r²SCAN predicts that CoCsS2 (Immm) (-1.2% uniaxial strain along [001]) (remark: without LO-TO splitting) has a top zone-centre optical mode of 395 cm^-1. MVS gives PbScO2Cl (I4mm) (remark: doubtful) a harmonic mean of the directional hole effective masses of 2.200 m₀. r2SCAN+D3(BJ) gives SnCaKRbO4 (P2/m) (remark: doubtful) a harmonic mean of the directional hole effective masses of 1.426 m₀. r²SCAN gives Cd5S4Se (Cm) a ΔEf of -0.81 eV/atom. GGA-PBEsol gives lithium peroxide (P4_2/mnm) (-2% biaxial strain in the (001) plane) a lowest zone-center optical phonon frequency (negative if imaginary) of 86.60 cm^-1. DFT-LDA gives Sn2TeSe4S2 (C2) a volume of 24.4 Å^3/atom. r²SCAN gives TiMo2Co (Imm2) a calculated VBM–CBM gap of 0.00 eV. HSE predicts that SnCuRu (P4/nmm) has a ΔEf of 0.11 eV/atom. rSCAN predicts that Cs2H2FCl3 (Fmm2) has a volume of 27.8 Å^3/atom. GGA-PBEsol gives In2Rb3I5 (C2/m) a lowest zone-center optical phonon frequency (negative if imaginary) of 29.17 cm^-1. GGA-PBEsol gives cadmium diarsenide (I4_122) (-1.6% uniaxial strain along [110]) an energy difference ΔE with respect to the unstrained lattice of 1.378 meV/atom and a uniaxial stress σ (positive in tension) of -0.999 GPa. HSE06+D3(BJ) predicts that Hf2TiSSe5 (P3m1) has a calculated VBM–CBM gap of 0.45 eV. GGA-PBEsol gives LuYCs2S4 (P-3m1) (remark: without LO-TO splitting) a top zone-centre optical mode of 299 cm^-1. HSE predicts that Mg3HgTe4 (P-43m) has a volume of 34.1 Å^3/atom. GGA-PBEsol predicts that Nb3Pd (P4/mmm) (remark: doubtful) has a N(E) within ~0.2 eV of EF of 1.036 states/eV per atom. BEEF-vdW gives AgRh2La2 (P2/m) (remark: doubtful: it includes the strain energy of another functional's geometry) a ΔEf of -0.61 eV/atom. DFT-LDA gives TlHSe (I4mm) a volume of 22.5 Å^3/atom. ωB97X gives Al2GaAs2P (Cm) a calculated VBM–CBM gap of 6.39 eV. GGA-PBEsol gives GaAuNi2 (P4/mmm) (-2.4% biaxial strain in the (001) plane) a volume of 12.5 Å^3/atom. r²SCAN predicts that Ga4N3Sb (Pm) has a lowest zone-center optical phonon frequency (negative if imaginary) of 80.90 cm^-1. r²SCAN predicts that Al2Ga3LuP6 (P3m1) (remark: without LO-TO splitting) has a top zone-centre optical mode of 458 cm^-1. RS-DDH gives PbCs2Cl4Br2 (I4/mmm) a calculated VBM–CBM gap of 3.44 eV. HSE predicts that MgBe3SeTe3 (R3m) (remark: doubtful: it includes the strain energy of another functional's geometry) has a ΔEf of -0.63 eV/atom. PET-MAD-S 1.6+D3(BJ) (machine-learned potential) predicts that In2SSe2 (Imm2) (remark: without LO-TO splitting) has a top zone-centre optical mode of 346 cm^-1.